Compound, Symmetry, System, Theory, Remark, Result
Sn4ZrHf2Au4, #121, "neutral zirconium-on-tin antisite (Zr_Sn) (site 1 of 2), 33 atoms per supercell", DD-PBE0, -, calculated widest gap near the Fermi level 0.396 eV; calculated gap between filled and empty levels 0.396 eV
CaRb2Br4, #12, "sulfur substitutional on bromine (S_Br) (next to 2 Ca), substitution level 1/20", BEEF-vdW, -, calculated widest gap near the Fermi level 3.071 eV; calculated gap between filled and empty levels 1.003 eV
ordered Cd0.8Zn0.2S, #8, -, PBEsol, -, calculated widest gap near the Fermi level 1.081 eV; calculated gap between filled and empty levels 1.081 eV
Zn8S5Se2Te, #156, -, sX-LDA, -, calculated widest gap near the Fermi level 0.870 eV; calculated gap between filled and empty levels 0.870 eV
Y2I2Cl, #12, -, rVV10, -, calculated widest gap near the Fermi level 0.524 eV; calculated gap between filled and empty levels 0.524 eV
InSeO3F, #11, "arsenic substitutional on oxygen (As_O) (2-fold site), substitution level 1/12", HISS, -, calculated widest gap near the Fermi level 2.342 eV; calculated gap between filled and empty levels 2.342 eV; net spin moment of the cell 1 μB; largest spin moment on one atom 0.446 μB
SrB2PtO6, #148, "germanium substitutional on boron (Ge_B), Ge doping level: 7.14%", HSE06, "doubtful: the run may have ended in a false, metastable or unconverged electronic or spin state", calculated widest gap near the Fermi level 3.220 eV; calculated gap between filled and empty levels 0.000 eV
NbVO4, #13, "sulfur substitutional on oxygen (S_O) (next to 2 Nb and 1 V), substitution level 1/16", PBEsol0, -, calculated widest gap near the Fermi level 2.989 eV; calculated gap between filled and empty levels 2.989 eV; net spin moment of the cell 8 μB; largest spin moment on one atom 1.684 μB